DFT results

With PBEsol ΔSCF on r²SCAN+rVV10 geometries, we obtain for a C atom (bonded to 2 H, N and C) of intact adsorbed EtNH2 on clean Si(100)-p(2×2) with buckled dimers (areal coverage of 0.85 per square nanometer) a C 1s BE (vs. E_vac of the adsorbate-free surface, one-point calibration to experiment) of 291.58 eV. With PBEsol ΔSCF on r²SCAN+rVV10 geometries, we obtain for a C atom (in C12H31MoN4, which has no bond to the surface; bonded to 3 H and N; C-N 1.45 Å) of reacted Mo(NtBu)2(NMe2)2 (turned into C12H31MoN4 (with H from the slab, with no bond to the surface)) on Ru(0001), with a full layer of H in fcc hollows (coverage 0.63 per nm²) (remark: its lab check passed, but had no case like this; other products may be lower; a charge-transfer final state, so the main line may lie higher) a binding energy of the C 1s photoemission line (zero at the Fermi level, calibrated using one measured line) of 285.82 eV. With HSE06 ΔSCF on r²SCAN+rVV10 geometries, we obtain for a C atom (in C5O5W; bonded to O and W; C-O 1.14 Å, C-W 2.05 Å; one of 4 alike) of the adsorbed product of the step W(CO)6 → W(CO)5* + CO on silanol-terminated SiO₂ (α-cristobalite, (101) face) with 4.9 single ≡Si–OH sites per nm² (areal coverage of 0.61 per square nanometer) (remark: its lab check passed, but had no case like this; the product may have lower forms) a C 1s BE (vs. E_vac of the adsorbate-free surface, one-point calibration to experiment) of 292.76 eV. With RPBE ΔSCF on r²SCAN+rVV10 geometries, we obtain for a C atom (bonded to 2 H, N and C; one of 2 alike) of intact adsorbed HNEt2 on bare (111)-oriented copper surface (areal coverage of 1.14 per square nanometer) (remark: its lab check passed, but had no case like this; the hole is probably overscreened in this small cell) a binding energy of the C 1s photoemission line (zero at the Fermi level, calibrated using one measured line) of 285.81 eV. Calculations on a C atom (in a molecule with no bond to the surface; bonded to 2 H, O and C) of intact adsorbed EtOH on non-crystalline Si₃N₄ functionalized with NH₂ at 4.3 groups/nm² and NH at 4.3 groups/nm² (areal coverage of 0.86 per square nanometer) with PBEsol ΔSCF on r²SCAN+rVV10 geometries (remark: its lab check passed, but had no case like this; one small patch, and a learned potential made the glass; the surface is metastable, as it has a lower form) yield a C 1s BE (vs. E_vac of the adsorbate-free surface, one-point calibration to experiment) of 290.79 eV. Calculations on a C atom (in C2H6Al; bonded to 3 H and Al; C-Al 1.97 Å) of the adsorbed product of the step O-H* + AlMe3 → O-AlMe2* + CH4 on hydroxylated bixbyite Y2O3(111), with 3.1 bridging OH per nm² (coverage 0.52 per nm²) with HSE06 ΔSCF on r²SCAN+rVV10 geometries (remark: its lab check passed, but had no case like this; the product may have lower forms) yield a C 1s BE (vs. E_vac of the adsorbate-free surface, one-point calibration to experiment) of 286.99 eV. With PBEsol ΔSCF on r²SCAN+rVV10 geometries, we obtain for a C atom (bonded to 3 H and Al; one of 2 alike) of intact adsorbed AlMe2(OiPr) on clean (101) face of TiO₂ in the anatase structure (areal coverage of 0.86 per square nanometer) (remark: its lab check passed, but had no case like this) a C 1s BE (vs. E_vac of the adsorbate-free surface, one-point calibration to experiment) of 288.52 eV. Calculations on a C atom (bonded to 3 H and Zn, and to Ti of the surface; one of 2 alike) of intact adsorbed ZnMe2 on bare (001) surface of C54-TiSi₂ (areal coverage of 0.64 per square nanometer) with PBEsol ΔSCF on r²SCAN+rVV10 geometries (remark: its lab check passed, but had no case like this; the thin slab distorts; the surface is metastable, as it has a lower form) yield a binding energy of the C 1s photoemission line (zero at the Fermi level, calibrated using one measured line) of 284.02 eV. Calculations on a C atom (in C3H9Si; bonded to 3 H and Si; one of 3 alike) of the adsorbed product of the step SiMe3(NHSiMe3) → SiMe3* + NHSiMe3* on bare TiN (100) substrate (areal coverage of 0.86 per square nanometer) with PBEsol ΔSCF on r²SCAN+rVV10 geometries (remark: its lab check passed, but had no case like this; the program warned about the relaxation's electronic state; the product may have lower forms; the hole is probably overscreened in this small cell) yield a binding energy of the C 1s photoemission line (zero at the Fermi level, calibrated using one measured line) of 285.23 eV. Calculations on a C atom (bonded to H, 2 C and Ru; one of 2 alike) of intact adsorbed tricarbonyl(1,3-cyclohexadiene)ruthenium on bare (110)-oriented tungsten surface (areal coverage of 0.88 per square nanometer) with RPBE ΔSCF on r²SCAN+rVV10 geometries (remark: its lab check passed, but had no case like this; partly dissociated, with a bond stretched by over 18%) yield a binding energy of the C 1s photoemission line (zero at the Fermi level, calibrated using one measured line) of 284.18 eV. With r²SCAN ΔSCF on r²SCAN+rVV10 geometries, we obtain for a C atom (in CH3; bonded to 3 H, and to Ge of the surface) of reacted AlMe2(OiPr) (split into C4H10AlClO (with Cl from the slab, with no bond to the surface) and CH3 (on Ge)) on Si₀.₅Ge₀.₅(100)(2×1) surface with one chlorine atom bonded to each end of every dimer (areal coverage of 0.82 per square nanometer) (remark: its lab check passed, but had no case like this; one random arrangement of the alloy; other products may be lower) a C 1s BE (vs. E_vac of the adsorbate-free surface, one-point calibration to experiment) of 289.51 eV. With HSE06 ΔSCF on r²SCAN+rVV10 geometries, we obtain for a C atom (bonded to 3 H and N; one of 3 alike) of intact adsorbed NMe3 on clean Ge(100)-p(2×2) with buckled dimers (areal coverage of 0.78 per square nanometer) a C 1s BE (vs. E_vac of the adsorbate-free surface, one-point calibration to experiment) of 290.94 eV. Calculations on a C atom (in C6O5W; bonded to O and W; one of 4 alike) of reacted W(CO)6 (split into C6O5W (on Al and N) and O (on Al)) on bare AlN (101̄0) substrate (areal coverage of 1.08 per square nanometer) with PBEsol ΔSCF on r²SCAN+rVV10 geometries (remark: its lab check passed, but had no case like this; other products may be lower; less sure, as electrons probably drifted into a level that the hole pulls down) yield a C 1s BE (vs. E_vac of the adsorbate-free surface, one-point calibration to experiment) of 291.76 eV. With r²SCAN ΔSCF on r²SCAN+rVV10 geometries, we obtain for a C atom (bonded to H and 2 C, and to Hf of the surface; one of 3 alike) of intact adsorbed MgCp2 on clean (1̄11) face of HfO₂ in the monoclinic phase (areal coverage of 0.76 per square nanometer) (remark: its lab check passed, but had no case like this; partly dissociated, with a bond stretched by over 18%) a C 1s BE (vs. E_vac of the adsorbate-free surface, one-point calibration to experiment) of 289.13 eV. With PBEsol ΔSCF on r²SCAN+rVV10 geometries, we obtain for a C atom (bonded to O and Co, and to Si of the surface) of intact adsorbed dicobalt hexacarbonyl tert-butylacetylene on clean NiSi(010) (Pnma setting, b the shortest axis) (areal coverage of 0.44 per square nanometer) (remark: its lab check passed, but had no case like this; the thin slab distorts; the surface is metastable, as it has a lower form; partly dissociated, with a bond stretched by over 18%; a bond of the surface opens) a binding energy of the C 1s photoemission line (zero at the Fermi level, calibrated using one measured line) of 285.39 eV. With HSE06 ΔSCF on r²SCAN+rVV10 geometries, we obtain for a C atom (in C7H11NZr; bonded to H, 2 C and Zr; one of 5 alike) of the adsorbed product of the step O-H* + O-Zr(C5H5)(NMe2)2* → (O)2Zr(C5H5)(NMe2)* + HNMe2 (earlier: ZrCp(NMe2)3 binds at O-H and loses NMe2 as HNMe2) on hydroxylated hexagonal La₂O₃(0001) with a surface OH concentration of 10.0 × 10¹⁴ cm⁻² (areal coverage of 0.83 per square nanometer) (remark: its lab check passed, but had no case like this; one of several forms of this termination; the surface is metastable, as it has a lower form; the product may have lower forms; a little less sure, as it converged slowly) a C 1s BE (vs. E_vac of the adsorbate-free surface, one-point calibration to experiment) of 288.28 eV. With PBEsol ΔSCF on r²SCAN+rVV10 geometries, we obtain for a C atom (bonded to O and 2 C, and to O of the surface) of intact adsorbed hexafluoroacetylacetone (enol) on bare (010) face of beta-Ga₂O₃ (areal coverage of 0.73 per square nanometer) (remark: its lab check passed, but had no case like this; the surface is metastable, as it has a lower form; at best metastable, as a reacted form is lower; a bond of the surface opens) a C 1s BE (vs. E_vac of the adsorbate-free surface, one-point calibration to experiment) of 294.46 eV. Calculations on a C atom (bonded to 2 H, O and C; one of 4 alike) of intact adsorbed Hf(OEt)4 on bare Mo(110) (coverage 0.65 per nm²) with r²SCAN ΔSCF on r²SCAN+rVV10 geometries (remark: its lab check passed, but had no case like this) yield a binding energy of the C 1s photoemission line (zero at the Fermi level, calibrated using one measured line) of 286.13 eV. With PBEsol ΔSCF on r²SCAN+rVV10 geometries, we obtain for a C atom (bonded to 3 H and O) of intact adsorbed MeOH on hydroxylated α-Al2O3(1-102), with 4.1 terminal OH and 4.1 bridging OH per nm² (coverage 0.82 per nm²) a C 1s BE (vs. E_vac of the adsorbate-free surface, one-point calibration to experiment) of 291.80 eV. Calculations on a C atom (bonded to 3 H and O) of intact adsorbed SiMe3(OMe) on bare cubic TaN(100), distorted (coverage 0.65 per nm²) with PBEsol ΔSCF on r²SCAN+rVV10 geometries (remark: its lab check passed, but had no case like this; the thin slab distorts; the surface is metastable, as it has a lower form; the slab is probably too thin, so it may be 0.4 eV off; at best metastable, as a reacted form is lower) yield a binding energy of the C 1s photoemission line (zero at the Fermi level, calibrated using one measured line) of 287.34 eV. Calculations on a C atom (in C9H24N3Zr; bonded to 3 H and C; one of 3 alike) of the adsorbed product of the step O-H* + Zr(NEtMe)4 → O-Zr(NEtMe)3* + HNEtMe on a-Ta₂O₅ functionalized with OH at 4.7 groups/nm² (areal coverage of 0.79 per square nanometer) with r²SCAN ΔSCF on r²SCAN+rVV10 geometries (remark: its lab check passed, but had no case like this; one small patch, and a learned potential made the glass; the surface is metastable, as it has a lower form; the product may have lower forms) yield a C 1s BE (vs. E_vac of the adsorbate-free surface, one-point calibration to experiment) of 289.38 eV. With r²SCAN ΔSCF on r²SCAN+rVV10 geometries, we obtain for a C atom (bonded to 3 H and N; C-N 1.47 Å; one of 2 alike) of intact adsorbed HfCp(NMe2)3 on hydroxylated wurtzite ZnO(0001), with 5.6 bridging OH per nm² (coverage 0.92 per nm²) (remark: its lab check passed, but had no case like this; the slab has an unscreened polarization field; partly dissociated, with a bond stretched by over 18%; the slab's own field lowers the top's lines by roughly 0.2 eV against the substrate's; a bond of the surface opens) a C 1s BE (vs. E_vac of the adsorbate-free surface, one-point calibration to experiment) of 288.19 eV. Calculations on a C atom (in CH3AlCl; bonded to 3 H and Al) of reacted AlMe2Cl (split into CH3AlCl (on Cu and O) and CH3O (with O from the slab, with no bond to the surface)) on bare Cu₂O (111) substrate (areal coverage of 0.81 per square nanometer) with r²SCAN ΔSCF on r²SCAN+rVV10 geometries (remark: its lab check passed, but had no case like this; another termination may be more stable; the surface is metastable, as it has a lower form; other products may be lower) yield a C 1s BE (vs. E_vac of the adsorbate-free surface, one-point calibration to experiment) of 289.04 eV. Calculations on a C atom (in CO; bonded to O, and to 3 Ni of the surface) of reacted Mo(CO)6 (split into C5MoO5 (on Ni) and CO (on Ni)) on bare Ni(111) (coverage 1.20 per nm²) with r²SCAN ΔSCF on r²SCAN+rVV10 geometries (remark: its lab check passed, but had no case like this; other products may be lower) yield a binding energy of the C 1s photoemission line (zero at the Fermi level, calibrated using one measured line) of 285.23 eV. Calculations on a C atom (bonded to O and Co, and to Co of the surface) of intact adsorbed Co2(CO)8 on (111)-oriented CoSi₂ with a bare surface ending in the atomic planes Si, Co, Si (areal coverage of 0.91 per square nanometer) with r²SCAN ΔSCF on r²SCAN+rVV10 geometries (remark: its lab check passed, but had no case like this; at best metastable, as a reacted form is lower) yield a binding energy of the C 1s photoemission line (zero at the Fermi level, calibrated using one measured line) of 284.98 eV. Calculations on a C atom (bonded to N and 2 C; one of 2 alike) of intact adsorbed benzotriazole on bare monoclinic ZrO2(-111) (coverage 0.75 per nm²) with HSE06 ΔSCF on r²SCAN+rVV10 geometries (remark: its lab check passed, but had no case like this) yield a C 1s BE (vs. E_vac of the adsorbate-free surface, one-point calibration to experiment) of 291.87 eV.